| Compound | Case | Functional | Remark | Result |
|---|---|---|---|---|
| gaseous B(AsH3) | name: (arsine)boron | ωB97M-V//ωB97X-D3(BJ) | - | energy change of the cation on relaxation from the neutral geometry -0.16 eV; E⁻(R_anion) − E⁻(R_neutral) for an anion made of weakly interacting fragments -0.39 eV |
| gaseous HfCp2 | name: bis(cyclopentadienyl)hafnium | ωB97M-V//ωB97X-D3(BJ) | a ground state's spin is unsure | energy change of the cation on relaxation from the neutral geometry -0.19 eV |
| gaseous Ru(CO)3(CNMe) | name: tricarbonyl(methyl isocyanide)ruthenium | ωB97M-V//ωB97X-D3(BJ) | - | energy change of the cation on relaxation from the neutral geometry -1.08 eV; change in anion energy upon geometry optimization from the neutral structure -0.36 eV |
| gaseous ZrCpBr2 | name: dibromo(cyclopentadienyl)zirconium | ωB97M-V//ωB97X-D3(BJ) | - | energy change of the cation on relaxation from the neutral geometry -0.07 eV |
| gaseous ZnEt(OMe) | name: ethyl(methoxo)zinc | ωB97M-V//ωB97X-D3(BJ) | - | energy change of the cation on relaxation from the neutral geometry -0.36 eV |
| gaseous Ru(EtCp)Et | name: ethyl(ethylcyclopentadienyl)ruthenium | ωB97M-V//ωB97X-D3(BJ) | - | energy change of the cation on relaxation from the neutral geometry -0.37 eV; change in anion energy upon geometry optimization from the neutral structure -0.24 eV |
| gaseous CF2Br | name: bromodifluoromethyl radical | ωB97M-V//ωB97X-D3(BJ) | - | energy change of the cation on relaxation from the neutral geometry -1.42 eV; change in anion energy upon geometry optimization from the neutral structure -1.48 eV |
| gaseous Nb(NtBu)Br3 | name: tribromo(tert-butylimido)niobium | ωB97M-V//ωB97X-D3(BJ) | - | energy change of the cation on relaxation from the neutral geometry -0.43 eV; change in anion energy upon geometry optimization from the neutral structure -0.50 eV |
| gaseous Ru(cod)(CO)2 | name: dicarbonyl(1,5-cyclooctadiene)ruthenium | ωB97M-V//ωB97X-D3(BJ) | - | energy change of the cation on relaxation from the neutral geometry -1.15 eV; change in anion energy upon geometry optimization from the neutral structure -0.23 eV |
| gaseous Sc(NCO)3 | name: tris(isocyanato)scandium | ωB97M-V//ωB97X-D3(BJ) | - | energy change of the cation on relaxation from the neutral geometry -0.43 eV; change in anion energy upon geometry optimization from the neutral structure -0.37 eV |
| gaseous Nb(NtBu)(NEt2)3 | name: (tert-butylimido)tris(diethylamido)niobium (TBTDEN) | ωB97M-V//ωB97X-D3(BJ) | - | energy change of the cation on relaxation from the neutral geometry -0.50 eV |
| gaseous SnCl4 | name: tin tetrachloride | ωB97M-V//ωB97X-D3(BJ) | - | energy change of the cation on relaxation from the neutral geometry -0.92 eV; change in anion energy upon geometry optimization from the neutral structure -1.15 eV |